DFT results

- reaction CuCl* + H* → Cu* + HCl* on Al-terminated θ-CuAl2(001) precovered with 19.2 H per nm², slab area 1.46 × 10⁻¹⁴ cm² per cell: RPBE//rev-vdW-DF2 (remark: the surface itself rearranges; the layer rearranges into a higher form than its reference, and a lower one may exist) activation barrier from the separately adsorbed reactants 2.26 eV, reverse activation barrier from the separately adsorbed products 1.46 eV
- Ta2AlC (P63/mmc), Ti migration by the vacancy mechanism, starting from Ti on Al's site and a vacancy of Al, whose lowest pair has Ti moved to Ta's site: r2SCAN meta-GGA magnetic moment of Ti (in the lowest state) 0 μB, relaxation volume (in the lowest state) 2.3 Å³, shortest Ti-C distance (in the lowest state) 2.12 Å
- Si(100)-(2×1), with one H on each dimer atom, then modified (added HF: 3.4 per nm²), recoil ejection of H from the surface, kick along the outward normal to the H atom, which has 1 H-Si bond to the surface and lies 1.92 Å below the highest atom, 1.18 nm² cell at 0 K: r2SCAN meta-GGA (remark: this method missed its lab check on differences between elements' cohesive energies) frozen-atom removal energy (to take neutral H far away with every atom frozen) 3.50 eV
- gaseous Cr(CO)5(N2), name: pentacarbonyl(dinitrogen)chromium: ωB97X-D3(BJ) largest C-Cr-N angle 180 degrees
- α-quartz GeO2 (P3121), N on O's site next to N on O's site, in its lowest form at each charge: DD-r2SCAN (remark: not checked against measurements) transition level above valence band (+1/0) 4.34 eV, pressure coefficient of the transition level's height above the valence band (+1/0) 21 meV/GPa, pressure coefficient of the transition level's depth below the conduction band (+1/0) 26 meV/GPa
- Si2H6* on I-precovered Mo(321), 5.4 I nm⁻², slab area 1.11 × 10⁻¹⁴ cm² per cell: RPBE//rev-vdW-DF2 (remark: the same calculation in rev-vdW-DF2 missed its lab check on clean surfaces; the layer rearranges into a higher form than its reference, and a lower one may exist; an adsorbed state may be short-lived; it may split as it lands) adsorption energy (negative if bound) 0.45 eV, change in adsorption energy from the clean surface (positive if weaker) 2.32 eV
- 4H-SiC, complex formed by a vanadium substitutional on silicon and a carbon self-interstitial, 4H polytype, charge +2, spin 1/2, on the quasi-cubic site of Si, about Cs symmetry, nucleus: C with 2 C at 1.44 to 1.46 Å and 1 V at 1.78 Å, part of the defect, 1.78 Å from the atom with the most spin: PBEsol on HSE06 geometries isotropic ¹³C hyperfine coupling a 15.0 MHz, axial ¹³C hyperfine coupling b (A∥ = a + 2b) 19.4 MHz, net spin on the atom (in its Voronoi cell) 0.196 electrons
- ordered In0.5Ga0.5As, indium recoil atom, single 17.2 eV PKA trajectory in CuAu-ordered zinc blende, 144-atom cell, T = 0 K, struck atom bonded to 4 As, kick [-0.52 -0.3 1] at 24° from the nearest bond, line passing 1.1 Å from the As atom 2.4 Å ahead: r2SCAN molecular dynamics closest Ga-In approach in the cell 2.40 Å, closest In-In approach in the cell 2.69 Å